First-principles data

HSE gives Rh on Hf's site in monoclinic HfO2 in P21/c (net spin 3 μB at charge +2 and 2 μB at charge +1) (remark: the same atoms are lower as another defect; the spin is unsure; the host itself traps this carrier about as well) an ε(2+/+) − E$_{v}$ of 0.33 eV and an E$_{c}$ − ε(2+/+) of 5.39 eV.
HSE gives the H$_\text{i}$ defect in HfSiO$_{4}$ in I4$_{1}$/amd (remark: a lower state may be missing; the host's gap may be too narrow) an ε(+/-) − E$_{v}$ of 4.74 eV and an E$_{c}$ − ε(+/-) of 2.47 eV.
HSE gives the Ge$_\text{Zr}$ defect in polar orthorhombic ZrO$_{2}$ (remark: the carriers may be the host's own; a charge may not be stable; the host's gap may be too narrow) an ε(2+/0) − E$_{v}$ of 1.01 eV and an E$_{c}$ − ε(2+/0) of 4.51 eV.
r2SCAN with HSE06 band edges gives the C$_\text{i}$ defect in alpha-quartz SiO$_{2}$ (remark: a lower state may be missing; an unsure finite-size correction; the carriers may be the host's own; a charge may not be stable; the host's gap may be too narrow) an ε(4+/2+) − E$_{v}$ of 0.40 eV and an E$_{c}$ − ε(4+/2+) of 7.39 eV.
HSE gives the Ir$_\text{Si}$ defect in beta-Si$_{3}$N$_{4}$ (net magnetization 1 μB (q = 0), 2 μB (q = -1)) (remark: the spin is unsure) an ε(0/-) − E$_{v}$ of 2.74 eV and an E$_{c}$ − ε(0/-) of 3.03 eV.
r2SCAN+rVV10 predicts that interstitial Ti inside the layer in free-standing monolayer 2H-WSe2 (remark: the same atoms are lower as another defect; such values missed their lab check) has an ε(+/0) − E$_{v}$ of 0.05 eV, an E$_{c}$ − ε(+/0) of 1.65 eV, a vacuum-aligned ε(+1/0) of -5.29 eV, an ε(0/-) − E$_{v}$ of 1.68 eV, an E$_{c}$ − ε(0/-) of 0.02 eV and a vacuum-aligned ε(0/-1) of -3.67 eV.
DD-RSH-CAM + a hydrogenic model with r2SCAN's band mass predicts that the P$_\text{i}$ defect in alpha-SnO in P4/nmm (remark: an unsure finite-size correction; a lower state may be missing; the host's gap may be too wide; this method missed its lab check) has an ε(0/-) − E$_{v}$ of 0.11 eV and an E$_{c}$ − ε(0/-) of 0.39 eV.
dielectric-dependent range-separated hybrid r2SCAN gives V replacing W in isolated single-layer 2H-WS$_{2}$ (remark: depends on the cell's size; such values missed their lab check) an ε(+/0) − E$_{v}$ of 0.15 eV, an E$_{c}$ − ε(+/0) of 2.77 eV and a vacuum-aligned ε(+1/0) of -6.28 eV.
rev-vdW-DF2 gives C on Se's site in free-standing monolayer GaSe (remark: such values missed their lab check) an ε(2+/+) − E$_{v}$ of -0.75 eV, an E$_{c}$ − ε(2+/+) of 2.62 eV, a vacuum-aligned ε(+2/+1) of -6.77 eV, an ε(+/0) − E$_{v}$ of -0.20 eV, an E$_{c}$ − ε(+/0) of 2.07 eV and a vacuum-aligned ε(+1/0) of -6.22 eV.
r2SCAN+rVV10 with HSE06 band edges gives the Si$_\text{Te}$ defect in ZnTe in F$\bar{4}$3m (remark: spin-orbit coupling matters here, and is left out) an ε(-/2-) − E$_{v}$ of 1.14 eV and an E$_{c}$ − ε(-/2-) of 1.18 eV.
HSE predicts that the Ar$_\text{i}$ defect in monoclinic Ga$_{2}$O$_{3}$ (remark: the carriers may be the host's own; a lower state may be missing; the guest may have taken a host atom's site; the host's gap may be too narrow; this method missed its lab check) has an ε(2+/0) − E$_{v}$ of 2.19 eV and an E$_{c}$ − ε(2+/0) of 2.04 eV.
r2SCAN with HSE06 band edges gives Pt on Ge's site in diamond-cubic Ge in Fd-3m (remark: an unsure finite-size correction; spin-orbit coupling matters here, and is left out; less sure for a partly filled d or f shell; this method missed its lab check) an ε(0/-) − E$_{v}$ of 0.48 eV and an E$_{c}$ − ε(0/-) of 0.28 eV. As measured, Ge (Fd-3m) has a defect level above the valence band of 0.04 eV (for Pt, first acceptor level) and a defect level below the conduction band of 0.12 eV (for Pt, acceptor).
r2SCAN+rVV10 + SOC predicts that an adatom of H on free-standing puckered monolayer GeS (remark: one charge is never the lowest in HSE06 (negative U); such values missed their lab check) has an ε(+/0) − E$_{v}$ of 1.24 eV, an E$_{c}$ − ε(+/0) of 0.72 eV, a vacuum-aligned ε(+1/0) of -4.10 eV, an ε(0/-) − E$_{v}$ of 1.02 eV, an E$_{c}$ − ε(0/-) of 0.94 eV and a vacuum-aligned ε(0/-1) of -4.32 eV.
DD-RSH-CAM predicts that the Cr$_\text{i}$ defect in c-BN (remark: a lower state may be missing; less sure for a partly filled d or f shell; this method missed its lab check) has an ε(0/2-) − E$_{v}$ of 6.21 eV and an E$_{c}$ − ε(0/2-) of 0.33 eV.
dielectric-dependent range-separated hybrid r2SCAN gives Mo adatom on free-standing phosphorene (remark: the same atoms are lower as another defect; such values missed their lab check) an ε(+/0) − E$_{v}$ of 0.25 eV, an E$_{c}$ − ε(+/0) of 1.90 eV, a vacuum-aligned ε(+1/0) of -5.51 eV, an ε(0/-) − E$_{v}$ of 1.79 eV, an E$_{c}$ − ε(0/-) of 0.36 eV and a vacuum-aligned ε(0/-1) of -3.97 eV.
HSE gives CH on Te's site in free-standing monolayer GaTe (remark: such values missed their lab check) an ε(0/-) − E$_{v}$ of 0.49 eV, an E$_{c}$ − ε(0/-) of 1.69 eV and a vacuum-aligned ε(0/-1) of -5.24 eV.
rev-vdW-DF2 predicts that a vacancy of Hf beside a vacancy of S in free-standing monolayer 1T-HfS2 (remark: one charge is never the lowest in HSE06 (negative U); such values missed their lab check) has an ε(0/-) − E$_{v}$ of 1.22 eV, an E$_{c}$ − ε(0/-) of 0.00 eV, a vacuum-aligned ε(0/-1) of -5.30 eV, an ε(-/2-) − E$_{v}$ of 0.82 eV, an E$_{c}$ − ε(-/2-) of 0.41 eV and a vacuum-aligned ε(-1/-2) of -5.70 eV.
HSE predicts that Na atom adsorbed on the surface of a freestanding 1T-PtSe$_{2}$ monolayer (remark: depends on the cell's size; such values missed their lab check) has an ε(+/0) − E$_{v}$ of 1.42 eV, an E$_{c}$ − ε(+/0) of 0.56 eV, a vacuum-aligned ε(+1/0) of -4.71 eV, an ε(0/-) − E$_{v}$ of 2.15 eV, an E$_{c}$ − ε(0/-) of -0.17 eV and a vacuum-aligned ε(0/-1) of -3.98 eV.
HSE predicts that Mg on Si's site in 4H-SiC in P63mc (in its lowest form at each charge) (remark: not checked against measurements) has an ε(0/-) − E$_{v}$ of 0.78 eV, a dε(0/-1)/dP, referenced to the VBM of 1 meV/GPa and a pressure coefficient of E$_{C}$ − ε(0/-1) of 1 meV/GPa.
HSE gives the Y$_\text{W}$ defect in WO$_{3}$ in P2$_{1}$/c (remark: the host's gap is unsure) an ε(-/3-) − E$_{v}$ of 1.56 eV and an E$_{c}$ − ε(-/3-) of 1.55 eV.
DD-r2SCAN gives the Te$_\text{Si}$ defect in diamond cubic Si in Fd$\bar{3}$m (net magnetization 1 μB (q = +1), 0 μB (q = 0)) an ε(+/0) − E$_{v}$ of 0.97 eV and an E$_{c}$ − ε(+/0) of 0.18 eV. Experiment gives Si (Fd-3m) a defect level below the conduction band of 198.8 meV (for Te, donor, optical ionisation energy).
HSE predicts that the (Al$_\text{Hf}$–F$_\text{O}$) defect complex in HfZrO$_{4}$ in Pc (ordered alloy, ground-state structure in each charge state) (remark: not checked against measurements) has an ε(0/-) − E$_{v}$ of 5.43 eV, a dε(0/-1)/dP, referenced to the VBM of 17 meV/GPa and a pressure coefficient of E$_{C}$ − ε(0/-1) of -6 meV/GPa.
DD-RSH-CAM predicts that the Cu$_\text{Cd}$ defect in wurtzite CdSe in P6$_{3}$mc (remark: spin-orbit coupling matters here, and is left out; less sure for a partly filled d or f shell; this method missed its lab check) has an ε(0/-) − E$_{v}$ of 1.67 eV and an E$_{c}$ − ε(0/-) of 0.44 eV. Experimentally, CdSe (P63mc) has a defect level above the valence band of 0.64 eV (for Cu, acceptor, Cd site) and a defect level above the valence band of 0.64 eV (for Cu, acceptor, on Cd site).
dielectric-dependent range-separated hybrid r2SCAN gives (O$_{2}$)_Se defect in isolated 1L 1T-HfSe$_{2}$ (remark: depends on the cell's size; the same atoms are lower as another defect; one charge is never the lowest in HSE06 (negative U); such values missed their lab check) an ε(0/-) − E$_{v}$ of 1.29 eV, an E$_{c}$ − ε(0/-) of 0.76 eV and a vacuum-aligned ε(0/-1) of -5.20 eV.
r2SCAN with HSE06 band edges + a hydrogenic model with r2SCAN's band mass gives the Na$_\text{i}$ defect in inverse spinel Zn$_{2}$SnO$_{4}$ in P4$_{1}$22 (remark: a lower state may be missing; the host's gap may be too narrow) an ε(+/0) − E$_{v}$ of 3.24 eV and an E$_{c}$ − ε(+/0) of 0.03 eV.
DD-r2SCAN predicts that Ga on Zn's site next to Zn on Ga's site in InGaZnO4 in P2/m (with its cations ordered, in its lowest form at each charge) (remark: its two charges lie on unlike sites or axes; not checked against measurements) has an ε(+/0) − E$_{v}$ of 0.79 eV, a dε(+1/0)/dP, referenced to the VBM of -24 meV/GPa and a pressure coefficient of E$_{C}$ − ε(+1/0) of 47 meV/GPa.
r2SCAN+rVV10 predicts that Bi on S's site in free-standing monolayer 1T-SnS2 (remark: the same atoms are lower as another defect; such values missed their lab check) has an ε(2+/+) − E$_{v}$ of -0.11 eV, an E$_{c}$ − ε(2+/+) of 2.06 eV and a vacuum-aligned ε(+2/+1) of -7.22 eV.
r2SCAN with HSE06 band edges gives the P$_\text{i}$ defect in tetragonal perovskite BaTiO$_{3}$ (remark: the perfect host is probably unstable at 0 K; a lower state may be missing; an unsure finite-size correction; the host's gap is unsure) an ε(5+/3+) − E$_{v}$ of 1.80 eV and an E$_{c}$ − ε(5+/3+) of 1.51 eV.
DD-RSH-CAM gives Mg on Ca's site in CaF2 in Fm-3m (remark: the carriers may be the host's own; the host's gap may be too wide) an ε(0/2-) − E$_{v}$ of 12.04 eV and an E$_{c}$ − ε(0/2-) of 1.31 eV.
dielectric-dependent range-separated hybrid r2SCAN predicts that interstitial Si inside the layer in free-standing monolayer MoSi2N4 (remark: such values missed their lab check) has an ε(2+/+) − E$_{v}$ of -0.11 eV, an E$_{c}$ − ε(2+/+) of 2.96 eV and a vacuum-aligned ε(+2/+1) of -6.14 eV.
HSE gives the Ta$_\text{i}$ defect in wurtzite AlN in P6$_{3}$mc (remark: a lower state may be missing; spin-orbit coupling matters here, and is left out; less sure for a partly filled d or f shell; the host's gap may be too narrow; this method missed its lab check) an ε(3+/2+) − E$_{v}$ of 2.97 eV, an E$_{c}$ − ε(3+/2+) of 2.63 eV, an ε(2+/+) − E$_{v}$ of 3.59 eV, an E$_{c}$ − ε(2+/+) of 2.01 eV, an ε(+/0) − E$_{v}$ of 4.24 eV and an E$_{c}$ − ε(+/0) of 1.36 eV.
r2SCAN+rVV10 gives C replacing one Se atom in an isolated Janus MoSSe monolayer of 2H type (remark: such values missed their lab check) an ε(0/-) − E$_{v}$ of 1.23 eV, an E$_{c}$ − ε(0/-) of 0.44 eV and a vacuum-aligned ε(0/-1) of -4.65 eV.